First-principles data

PBEsol predicts that In15V in #71 (close pair) has a density of states within about 0.4 eV of the Fermi level of 0.525 states/eV per atom, a spin polarisation near the Fermi level of 10.95 %, a net spin moment of the cell of 5.339 μB and a largest spin moment on one atom of 2.519 μB.
r²SCAN+D3(BJ)+SOC gives 6R-tantalum(IV) sulfide a density of states within about 0.4 eV of the Fermi level of 0.495 states/eV per atom.
r²SCAN+SOC gives a Hg substitutional on Ga in Ga2Rh3La in #191 (8.33% Hg) a density of states within about 0.4 eV of the Fermi level of 0.499 states/eV per atom.
HSE12 predicts that a Sb substitutional on Se (site 3 of 4) in Mo3TiSe8 in #25 (1 in 16) has a density of states within about 0.4 eV of the Fermi level of 0.304 states/eV per atom.
N12 gives InAg2Se2S in #9 a density of states within about 0.4 eV of the Fermi level of 0.558 states/eV per atom.
GFN1-xTB (tight binding) gives a Sb substitutional on Ti in TiZrSe4 in #10 (1 in 4) a density of states within about 0.4 eV of the Fermi level of 0.776 states/eV per atom.
HSE06 gives a Rh substitutional on Co in PtCoRuTa in #47 (1 in 8) a density of states within about 0.4 eV of the Fermi level of 0.297 states/eV per atom.
LDA gives Hf3Zr2TiAg6 in Cmm2 a density of states within about 0.4 eV of the Fermi level of 0.520 states/eV per atom and an energy of mixing from HfZrAg2 and HfTiAg2 in the P4mm structure of 8.928 meV/atom.
r²SCAN+SOC predicts that HfTiInN in P-3m1 has a density of states within about 0.4 eV of the Fermi level of 0.419 states/eV per atom.
HSE06 gives an In substitutional on Si in V6SiC3 in #11 (1 in 4) a density of states within about 0.4 eV of the Fermi level of 0.441 states/eV per atom.
r2SCAN predicts that W3VB8 in #191 has a density of states within about 0.4 eV of the Fermi level of 0.465 states/eV per atom and an energy of mixing from VB2 and WB2 in the P6/mmm structure of -1.276 meV/atom.
HSE06 gives a neutral S-on-Se antisite (site 1 of 5) in Mo2Ta2S3Se5 in #156 (48-atom cell) a density of states within about 0.4 eV of the Fermi level of 0.305 states/eV per atom.